DFT results

Formula	Space group	System	Functional	Seebeck coefficient with 10¹⁹ electrons per cm³ at 600 K, with scattering in proportion to the density of states [μV/K]	Seebeck coefficient with 10¹⁹ holes per cm³ at 600 K, with scattering in proportion to the density of states [μV/K]
orthorhombic PdBr2	Pnnm	temperature: 600, bands: hse06, doping: 19	Boltzmann transport with scattering in proportion to the density of states (r2SCAN's bands fitted to HSE06's, with spin-orbit coupling)	-623	427
tetragonal ZnPbP8	P4/nmm	temperature: 600, doping: 19	scattering in proportion to the density of states in r2SCAN with spin-orbit coupling	-119	-174